formula & symmetry & system & theory & remark & result \\
\hline
ordered Hf0.75Zr0.25O2 & Pmm2 & - & DFT-PBEsol & - & calculated band gap 4.38 eV \\
Ba2AgAuAs2 & P-6m2 & - & revPBE & doubtful & density of states within about 0.2 eV of the Fermi level 0.044 states/eV per atom \\
SnCdTe2 & P-6m2 & - & DFT (LDA) & - & density of states within about 0.2 eV of the Fermi level 0.260 states/eV per atom \\
HfSi3O8 & P2/m & - & PBE0@PBE & - & calculated smallest direct gap 4.492 eV \\
CoPtMo2 & P3m1 & - & DFT (LDA) & doubtful: it includes the strain energy of another functional's geometry & formation energy 0.12 eV/atom \\
PtCo2Si6 & P-3m1 & - & DFT-PBEsol & - & density of states within about 0.2 eV of the Fermi level 0.253 states/eV per atom \\
ordered CdS0.5Se0.5 & P3m1 & +2.25% biaxial strain in the (11-20) plane, other dimensions held & PBE+D3(BJ) & - & calculated band gap 0.76 eV \\
PtZrS2Se2 & P-3m1 & - & PBE+D3(BJ) & - & volume 20.6 Å³/atom \\